* (100)-oriented EuZn2Sn2 surface (P4/nmm, #129), 9.1 Å film: DFT-PBEsol workfunction 3.9 eV
* In2Te, (110) film, about 12 Å thick, with Tl for the outermost In: DFT (LDA) workfunction 4.4 eV
* (001)-oriented LaNiAu2 surface (Cmcm, #63), 3.7 Å film: DFT-r2SCAN (remark: doubtful) workfunction 4.7 eV
* (110)-oriented CoPt4Ni surface (P4/mmm, #123), 7.7 Å film: r2SCAN+rVV10 workfunction 5.3 eV